Compound; Space group; Functional; Result
tetragonal MgIn6Sn; P4/mmm, tetragonal; r2SCAN; "nearest neighbours (In–In) 3.26 Å; nearest neighbours (In–Sn) 3.26 Å; nearest neighbours (Mg–In) 3.26 Å"
rhombohedral BaMo6Te8; R-3, rhombohedral; r2SCAN+rVV10; "nearest neighbours (Mo–Te) 2.69 Å; nearest neighbours (Ba–Te) 3.26 Å"
tetragonal AgIn2; I41/amd, tetragonal; r2SCAN; nearest neighbours (Ag–In) 2.99 Å
tetragonal La2Ce2H9; I4/mmm, tetragonal; r2SCAN; "nearest neighbours (Ce–H) 2.37 Å; nearest neighbours (La–H) 2.45 Å; nearest neighbours (H–H) 2.51 Å"
orthorhombic K2PdTeS; Imm2, orthorhombic; r2SCAN+rVV10; "nearest neighbours (Pd–S) 2.42 Å; nearest neighbours (Pd–Te) 2.61 Å; nearest neighbours (K–S) 3.24 Å"
monoclinic Ba14Rh3Au6; Cm, monoclinic; r2SCAN; "nearest neighbours (Ba–Rh) 2.85 Å; nearest neighbours (Ba–Au) 3.17 Å"
Ca2NiCu4Ga3; P-4m2; r2SCAN; "nearest neighbours (Cu–Ga) 2.43 Å; nearest neighbours (Ni–Cu) 2.43 Å; nearest neighbours (Ca–Cu) 3.07 Å"
rhombohedral BiMn2InO6; R3, rhombohedral; r2SCAN+U; "nearest neighbours (Mn–O) 1.91 Å; nearest neighbours (In–O) 2.16 Å; nearest neighbours (Bi–O) 2.36 Å"
rhombohedral K2Ti(IO3)6; R-3, rhombohedral; r2SCAN; "nearest neighbours (I–O) 1.81 Å; nearest neighbours (Ti–O) 1.95 Å; nearest neighbours (K–O) 2.82 Å"
CaRuPdGe2; I-4m2; r2SCAN; "nearest neighbours (Pd–Ge) 2.46 Å; nearest neighbours (Ru–Ge) 2.46 Å; nearest neighbours (Ca–Ge) 3.22 Å"
Sr2Mg3Pd4; Cmce; r2SCAN; "nearest neighbours (Mg–Pd) 2.67 Å; nearest neighbours (Sr–Pd) 3.02 Å"
Cr2FeRhN; Pmm2; r2SCAN; "nearest neighbours (Cr–N) 1.94 Å; nearest neighbours (Fe–N) 1.95 Å; nearest neighbours (Fe–Rh) 2.64 Å"
tetragonal BaMg2Ag2; I4/mmm, tetragonal; r2SCAN; "nearest neighbours (Mg–Ag) 2.77 Å; nearest neighbours (Ba–Ag) 3.67 Å"
tetragonal ordered BaIn1.5Al2.5; P-4m2, tetragonal; r2SCAN; "nearest neighbours (Al–Al) 2.74 Å; nearest neighbours (In–Al) 2.76 Å; nearest neighbours (In–In) 2.89 Å; nearest neighbours (Ba–In) 3.61 Å"
orthorhombic Ti12PtSn3; Pmmm, orthorhombic; r2SCAN; "nearest neighbours (Ti–Ti) 2.43 Å; nearest neighbours (Ti–Pt) 2.78 Å; nearest neighbours (Ti–Sn) 2.89 Å"
monoclinic cerous arsenate; P21/c, monoclinic; r2SCAN+U; "nearest neighbours (As–O) 1.68 Å; nearest neighbours (Ce–O) 2.47 Å"
triclinic AgCu3F7; P-1, triclinic; r2SCAN; "nearest neighbours (Cu–F) 1.90 Å; nearest neighbours (Ag–F) 2.39 Å"
trigonal BiCrPoO6; P-31c, trigonal; r2SCAN; "nearest neighbours (Cr–O) 1.95 Å; nearest neighbours (Po–O) 2.09 Å; nearest neighbours (Bi–O) 2.38 Å"
cubic BaFeGa3; Pm-3m, cubic; r2SCAN; "nearest neighbours (Fe–Ga) 2.37 Å; nearest neighbours (Ba–Ga) 3.35 Å"
monoclinic YCo2Sn2; P21/m, monoclinic; r2SCAN; "nearest neighbours (Co–Co) 2.37 Å; nearest neighbours (Co–Sn) 2.48 Å; nearest neighbours (Y–Co) 2.85 Å"
rhombohedral Mg4Rh2PdAg; R-3m, rhombohedral; r2SCAN; "nearest neighbours (Mg–Pd) 2.66 Å; nearest neighbours (Mg–Rh) 2.69 Å; nearest neighbours (Mg–Ag) 2.74 Å"
L12 Ni3Sn; -; r2SCAN; "nearest neighbours (Ni–Ni) 2.61 Å; nearest neighbours (Ni–Sn) 2.61 Å"
orthorhombic Hf3ZnO; Cmcm, orthorhombic; r2SCAN; "nearest neighbours (Hf–O) 2.25 Å; nearest neighbours (Hf–Zn) 2.75 Å"
RbMgAsI6; P312; r2SCAN+rVV10; "nearest neighbours (As–I) 2.88 Å; nearest neighbours (Mg–I) 2.90 Å; nearest neighbours (Rb–I) 3.57 Å"
monoclinic La2NiGa; P21/m, monoclinic; r2SCAN; "nearest neighbours (Ni–Ga) 2.57 Å; nearest neighbours (La–Ni) 2.64 Å"
orthorhombic ordered Pd7Sb0.5As0.5; Amm2, orthorhombic; r2SCAN; "nearest neighbours (Pd–As) 2.60 Å; nearest neighbours (Pd–Sb) 2.69 Å; nearest neighbours (Pd–Pd) 2.70 Å"
triclinic C14H20CuN10O8; P-1, triclinic; r2SCAN+rVV10; "nearest neighbours (O–H) 0.97 Å; nearest neighbours (C–H) 1.07 Å; nearest neighbours (O–N) 1.24 Å; nearest neighbours (C–N) 1.33 Å; nearest neighbours (Cu–N) 1.98 Å"
triclinic In2Bi3; P1, triclinic; r2SCAN+rVV10; nearest neighbours (In–Bi) 3.03 Å
TaNiRhZn; I-4m2; r2SCAN; "nearest neighbours (Ni–Zn) 2.66 Å; nearest neighbours (Ta–Ni) 2.66 Å; nearest neighbours (Ta–Rh) 2.66 Å"
CaAg4Zn; Pmma; r2SCAN; "nearest neighbours (Ag–Zn) 2.54 Å; nearest neighbours (Ca–Zn) 2.93 Å"
monoclinic Mn3SiS2F6; C2, monoclinic; r2SCAN+U; "nearest neighbours (Si–F) 1.68 Å; nearest neighbours (Mn–F) 2.16 Å; nearest neighbours (Mn–S) 2.40 Å"
triclinic C6H8Br2HgN2; P-1, triclinic; r2SCAN+rVV10; "nearest neighbours (H–C) 1.09 Å; nearest neighbours (N–C) 1.33 Å; nearest neighbours (N–Hg) 2.51 Å; nearest neighbours (Hg–Br) 2.53 Å"